Calculated properties

## P-31m PbSb2O6(10-12) on Pm-3m SrTiO3(100)
r²SCAN+rVV10 results
interface separation energy: 1.47 J/m^2
shortest distance across the interface: 1.92 angstrom
interface dipole potential step ΔV: 0.408 eV

## R-3c AlF3(0001) on Fdd2 PtF4(010), fit 2
r²SCAN+rVV10 with HSE06 band edges results
VBO (AlF3 relative to PtF4): -2.33 eV
CBO (AlF3 relative to PtF4): 5.12 eV

## Fm-3m HfN(100) on I4/mmm MoSi2(001)
r²SCAN+rVV10 results
interface separation energy: 2.94 J/m^2
shortest distance across the interface: 1.86 angstrom
contact potential difference Φ(HfN) − Φ(MoSi2): -2.37 eV

## R-3m Sb2Te2Se(0001) on R-3m RbSmSe2(0001)
r²SCAN+rVV10 with HSE06 band edges results
remark: 4f levels left out
VBO (Sb2Te2Se relative to RbSmSe2): -0.382 eV
CBO (Sb2Te2Se relative to RbSmSe2): -2.69 eV

## Ni2Ge(001) (Pnma)/AlN(10-10) (P63mc) stack
r²SCAN+rVV10 with HSE06 band edges results
remark: this method failed a lab check: a barrier's change between two metals on one substrate
Ec − EF at the interface: 3.35 eV
EF − Ev at the interface: 2.30 eV

## ZrO2(110) (Fm-3m) on B6As(10-11) (R-3m), fit 3
r²SCAN+rVV10 results
interface separation energy: 1.25 J/m^2
shortest distance across the interface: 1.38 angstrom
interface dipole potential step ΔV: -2.72 eV

## MgCl2(0001) (P-3m1) on SrF2(111) (Fm-3m)
r²SCAN+rVV10 results
interface separation energy: 0.183 J/m^2
shortest distance across the interface: 3.07 angstrom
interface dipole potential step ΔV: -0.175 eV

## R-3m PtCoO2(11-20) on Fm-3m ZrN(100)
r²SCAN+rVV10 results
interface separation energy: 2.83 J/m^2
shortest distance across the interface: 2.07 angstrom
contact potential difference Φ(PtCoO2) − Φ(ZrN): 2.61 eV

## BaBiO3(10-1) (C2/m) on top of SrBiO3(10-1) (P21/c)
r²SCAN+rVV10 with HSE06 band edges results
VBO (BaBiO3 relative to SrBiO3): 0.199 eV
CBO (BaBiO3 relative to SrBiO3): -0.303 eV

## BaO(100) (Fm-3m) on top of FeS2(100) (Pa-3)
r²SCAN+rVV10 with HSE06 band edges results
VBO (BaO relative to FeS2): 1.48 eV
CBO (BaO relative to FeS2): 2.47 eV

## Fm-3m NaF(100) on C2/m MgV2O6(001)
r²SCAN+rVV10 with HSE06 band edges results
VBO (NaF relative to MgV2O6): -2.00 eV
CBO (NaF relative to MgV2O6): 2.85 eV

## P63/mmc InSe(0001) on P-3m1 Pd3P2S8(0001)
r²SCAN+rVV10 results
interface separation energy: 0.100 J/m^2
shortest distance across the interface: 3.68 angstrom
interface dipole potential step ΔV: 0.0701 eV

## P21/c MoO2(100) on Fm-3m Na2Te(111)
r²SCAN+rVV10 with HSE06 band edges results
remark: this method failed a lab check: a barrier's change between two metals on one substrate
Ec − EF at the interface: 1.83 eV
EF − Ev at the interface: 0.886 eV

## monolayer HfSe2 on Nb2CS2
r²SCAN+rVV10 with HSE06 band edges results
remark: this method failed a lab check: a barrier's change between two contacts, against spectra
Ec − EF at the interface: 0.904 eV
EF − Ev at the interface: 0.232 eV

## PtIn2(110) (Fm-3m)/ZnS(110) (F-43m) stack
r²SCAN+rVV10 with HSE06 band edges results
remark: this method failed a lab check: a barrier's change between two metals on one substrate
Ec − EF at the interface: 1.33 eV
EF − Ev at the interface: 2.07 eV

## SiO2(110) (I-42d) on top of ZnS(110) (F-43m)
r²SCAN+rVV10 with HSE06 band edges results
VBO (SiO2 relative to ZnS): -2.78 eV
CBO (SiO2 relative to ZnS): 1.64 eV
expt.: the interface of SiO2 with ZnS: valence band offset = 2.8 eV (ZnS's edge is the higher, (111) face)